First-principles data

| formula | symmetry | theory | frequency of the lowest Γ-point optical mode (negative values denote imaginary frequencies) [cm^-1] |
|---|---|---|---|
| tetragonal Ba₃In₂O₅Se | P4/mmm, No. 123 | SevenNet-0 (machine-learned potential) | 38.92 |